Computed values

| Formula | Space group | Case | Theory | Remark | Surface formation energy [J/m2] |
|---|---|---|---|---|---|
| Ga4Ge2Sc3(10-10) slab | P-62m | d_slab = 17.8 Å | HSE12 | doubtful: it includes the strain energy of another functional's geometry | 0.96 |
| GeRhTi(10-10) slab | P6_3/mmc | d_slab = 11.2 Å | r2SCAN+D3(BJ) | - | 2.39 |
| CsCl-type RuTi(110) slab | - | d_slab = 12.9 Å | DFT (PBEsol) | - | 2.83 |
| metallic rhodium (Rh) | R-3m | (0001) face, d_slab = 19.6 Å | MEAM (force field) | - | 2.52 |
| Li2S3Te(010) slab | P2_1/c | d_slab = 5.7 Å | r2SCAN meta-GGA | doubtful: it includes the strain energy of another functional's geometry | 0.49 |
| Al2Ru(001) slab | Fddd | d_slab = 8.8 Å | PET-OMat-S+D3(BJ) (machine-learned potential) | - | 2.21 |
| Al6Sc2Zr(10-10) slab | P6/mmm | d_slab = 6.6 Å | r2SCAN+rVV10 | - | 1.54 |
| Mg2Nb2O7(010) slab | C2/m | d_slab = 8.7 Å | r2SCAN+rVV10 | - | 0.89 |
| barium silicofluoride (BaSiF6) | Fm-3m | (110) face, d_slab = 12.1 Å | HSE06 hybrid DFT | - | 0.49 |
| BaGaPt(100) slab | P4/nmm | d_slab = 6.9 Å | r2SCAN meta-GGA | - | 0.64 |
| KLuO2(11-20) slab | P6_3/mmc | d_slab = 8.4 Å | r2SCAN+D3(BJ)-ATM | - | 1.38 |
| Ba2Cu3O5(010) slab | Immm | d_slab = 7.9 Å | MACE-MPA-0 (machine-learned potential) | - | 0.61 |
| LaZnAsN | P63mc | (11-20) surface, 8.0 Å film | DFT-LDA | doubtful: it includes the strain energy of another functional's geometry | 0.89 |
| PtY5Zn4(101) slab | P4/mmm | d_slab = 6.9 Å | r2SCAN meta-GGA | - | 1.31 |
| HfRuSi(100) slab | Pnma | d_slab = 12.7 Å | HSE06 hybrid DFT | doubtful: it includes the strain energy of another functional's geometry | 2.93 |
| YNiAu | P21/c | (001) surface, 3.4 Å film | r2SCAN+rVV10 | - | 1.72 |
| AlPt5(110) slab | P4/mmm | d_slab = 9.8 Å | LDA+SOC | doubtful: it includes the strain energy of another functional's geometry | 2.25 |
| NbSi(001) slab | P2_13 | d_slab = 10.0 Å | WC | doubtful: it includes the strain energy of another functional's geometry | 2.11 |
| Au2BaBiIn(100) slab | I-4m2 | d_slab = 9.4 Å | r2SCAN+D3(BJ)-ATM+SOC | doubtful: it includes the strain energy of another functional's geometry | 0.71 |
| La5Cu4Zn | P4/mmm | (101) surface, 3.5 Å film | r2SCAN meta-GGA | - | 1.08 |
| Mo2Ta3W(101) slab | P4/mmm | d_slab = 12.1 Å | SOGGA | doubtful: it includes the strain energy of another functional's geometry | 3.65 |
| NiRh3(110) slab | Pmmm | d_slab = 6.5 Å | r2SCAN meta-GGA | doubtful | 2.02 |
| HgS3Te2Zn4(11-20) slab | R3m | d_slab = 4.1 Å | HSE06 hybrid DFT | doubtful: it includes the strain energy of another functional's geometry | 0.15 |
| Hf2NiTa(110) slab | P4/mmm | d_slab = 11.0 Å | DFT (PBEsol) | - | 2.07 |